Calculated properties

Formula & Symmetry & Case & Method & Calculated electronic band gap [eV] & experimental value \\
\hline
CoPb2I6 & No. 12 & - & LDA & 0.0 & - \\
VMo & No. 65 & - & HISS & 0.0 & - \\
AuCOBr & No. 31 & with the lattice vectors of CuCOBr & SOGGA11-X & 5.3 & - \\
Sn4PbGeSi2 & Cm & -1.5% biaxial strain in the (001) plane & r2SCAN & 0.0 & - \\
Cu2ZnGeTe4 & I-42m & +1.5% uniaxial strain along [100], other dimensions held & HSE06 & 0.5 & - \\
Rb2CdGeSe4 & I-42m & - & B1WC & 2.9 & - \\
chalcopyrite ZnGeAs2 & I-42d & +2.4% biaxial strain in the (110) plane & PBEsol & 0.0 & unstrained ZnGeAs2 (chalcopyrite, I-42d): band gap = 1.15 eV (300 K) \\
rutile stannic oxide & No. 136 & under uniaxial strain of +1.2% in the [100] direction & DSH & 4.1 & unstrained SnO2 (rutile, P42/mnm): band gap = 3.5 eV \\